compound	case	functional	remark	result
H/Si(001)-(2×1), H-covered everywhere but the reaction site	reaction Ge2H6(g) → GeH3* + GeH3* (dissociative adsorption) at neighbouring atoms of two dimers in one row (bare Ge and bare Ge), 2.36 nm² supercell	transition-state theory on HSE06-D3(BJ)//r2SCAN+rVV10	r2SCAN+rVV10 missed its lab check on barriers	lg(r/s⁻¹) per free surface site, gas → TS, 1 Torr, 400 °C 1.5; lg(r/s⁻¹) per free surface site, gas → TS, 1 Torr, 600 °C 1.5; lg(r/s⁻¹) per free surface site, gas → TS, 1 Torr, 800 °C 1.6; lg(r/s⁻¹) per free surface site, gas → TS, 1 Torr, 1000 °C 1.6; log10 k (s⁻¹) for barrier crossing from the adsorbed state, 400 °C 7.7; log10 k (s⁻¹) for barrier crossing from the adsorbed state, 600 °C 8.7
α-cristobalite SiO₂(101) with 4.9 single Si-OH groups per nm²	reaction O-SiH3* + H2O → O-SiH2(OH)* + H2 (co-reactant's ligand exchange; following O-H* + SiH3(NiPr2) → O-SiH3* + HNiPr2; the grafted Si is bonded to one O of the surface), 1.63 nm² supercell	transition-state theory on ωB97M-V//r2SCAN+rVV10 with a CCSD(T) cluster correction	r2SCAN+rVV10 missed its lab check on barriers	lg(r/s⁻¹) per free surface site, gas → TS, 1 Torr, 100 °C -11.6; lg(r/s⁻¹) per free surface site, gas → TS, 1 Torr, 200 °C -9.3; lg(r/s⁻¹) per free surface site, gas → TS, 1 Torr, 300 °C -7.7; lg(r/s⁻¹) per free surface site, gas → TS, 1 Torr, 400 °C -6.7; log10 k (s⁻¹) for barrier crossing from the adsorbed state, 100 °C -8.4; log10 k (s⁻¹) for barrier crossing from the adsorbed state, 200 °C -4.4
H-covered 4H-SiC(11-20)	reaction SiHCl(g) + H* → SiH2Cl* (insertion in a surface bond) at a surface Si atom, 1.07 nm² cell	transition-state theory on r2SCAN+rVV10	not checked against measurements	lg(r/s⁻¹) per free surface site, gas → TS, 1 Torr, 1100 °C 3.2; lg(r/s⁻¹) per free surface site, gas → TS, 1 Torr, 1350 °C 3.1; lg(r/s⁻¹) per free surface site, gas → TS, 1 Torr, 1600 °C 3.0; log10 k (s⁻¹) for barrier crossing from the adsorbed state, 1100 °C 11.3; log10 k (s⁻¹) for barrier crossing from the adsorbed state, 1350 °C 11.5; log10 k (s⁻¹) for barrier crossing from the adsorbed state, 1600 °C 11.6
otherwise H-passivated Ge(110) surface	reaction AsH3(g) → AsH2* + H* (dissociative adsorption) at two bonded surface atoms (bare Ge and bare Ge), 1.36 nm² supercell	transition-state theory on HSE06-D3(BJ)//r2SCAN+rVV10	r2SCAN+rVV10 missed its lab check on barriers	lg(r/s⁻¹) per free surface site, gas → TS, 1 Torr, 300 °C 3.1; lg(r/s⁻¹) per free surface site, gas → TS, 1 Torr, 400 °C 3.0; lg(r/s⁻¹) per free surface site, gas → TS, 1 Torr, 500 °C 2.9; log10 k (s⁻¹) for barrier crossing from the adsorbed state, 300 °C 6.7; log10 k (s⁻¹) for barrier crossing from the adsorbed state, 400 °C 7.6; log10 k (s⁻¹) for barrier crossing from the adsorbed state, 500 °C 8.2
Cl/Si(001)-(2×1), Cl-covered everywhere but the reaction site	reaction GeH3CH3(g) → GeH2CH3* + H* (dissociative adsorption) at the two atoms of one dimer (bare Si and bare Si), 2.36 nm² supercell	transition-state theory on HSE06-D3(BJ)//r2SCAN+rVV10 with a ωB97M-V cluster correction	r2SCAN+rVV10 missed its lab check on barriers	lg(r/s⁻¹) per free surface site, gas → TS, 1 Torr, 600 °C 4.3; lg(r/s⁻¹) per free surface site, gas → TS, 1 Torr, 800 °C 3.9; lg(r/s⁻¹) per free surface site, gas → TS, 1 Torr, 1000 °C 3.6; log10 k (s⁻¹) for barrier crossing from the adsorbed state, 400 °C 10.0; log10 k (s⁻¹) for barrier crossing from the adsorbed state, 600 °C 10.6; log10 k (s⁻¹) for barrier crossing from the adsorbed state, 800 °C 11.0